First-principles data

Calculations on a C atom (in C3H9Si; bonded to 3 H and Si; C-Si 1.90 Å) of reacted SiMe3Cl (split into C3H9Si (on O) and Cl (on Hf)) on pristine surface of amorphous HfO$_{2}$ (coverage 0.84 × 10¹⁴ cm⁻²) with r2SCAN on r2SCAN+rVV10 geometries (remark: one small patch, and a learned potential made the glass; other products may be lower) yield a ground-state q$_{Bader}$(C) of -0.69 e, a Bader charge on C in the core-hole state, including the charge of the hole of -1.38 e and a gain in QTAIM electron population of the adsorbate due to the core hole (exaggerates the charge transfer) of 0.14. With r2SCAN on r2SCAN+rVV10 geometries, we obtain for a C atom (bonded to O and 2 Co, and to N of the surface) of intact adsorbed dicobalt hexacarbonyl tert-butylacetylene on adsorbate-free β-Si$_{3}$N$_{4}$(0001) (coverage 0.67 × 10¹⁴ cm⁻²) (remark: the surface is metastable, as it has a lower form; partly dissociated, with a bond stretched by over 18%; at best metastable, as a reacted form is lower; a bond of the surface opens; less sure, as electrons probably drifted into a level that the hole pulls down) a Bader charge on C in the core-hole state, including the charge of the hole of -0.01 e and a gain in QTAIM electron population of the adsorbate due to the core hole (exaggerates the charge transfer) of 0.91. With r2SCAN on r2SCAN+rVV10 geometries, we obtain for a C atom (in CO; bonded to O, and to 3 Cu of the surface) of the adsorbed product of the step CoCp(CO)2 → Co(C5H5)(CO)* + CO* on bare Cu(111) (coverage 1.14 per nm²) (remark: not fully relaxed in its magnetic state; the product may have lower forms) a ground-state q$_{Bader}$(C) of 0.72 e, a Bader charge on C in the core-hole state, including the charge of the hole of -0.01 e and a gain in QTAIM electron population of the adsorbate due to the core hole (exaggerates the charge transfer) of 1.19.